Calculated properties

crystal & symmetry & theory & remark & B/G ratio & compressional wave velocity [km/s] & transverse sound velocity [km/s] & Debye velocity [km/s] & θ$_{D}$ [K] & minimum lattice thermal conductivity κ$_{min}$ [W/mK] \\
\hline
BaLa2Ir & R3m & DFT (r2SCAN) & metallic, and in good metals electrons carry most of the heat & 2.47 & 2.32 & 1.19 & 1.33 & 115 & 0.22 \\
triclinic C$_{12}$H$_{15}$ClN$_{2}$O$_{2}$S & P$\bar{1}$ & r2SCAN+rVV10 & - & 2.74 & 3.68 & 1.82 & 2.04 & 288 & 0.91 \\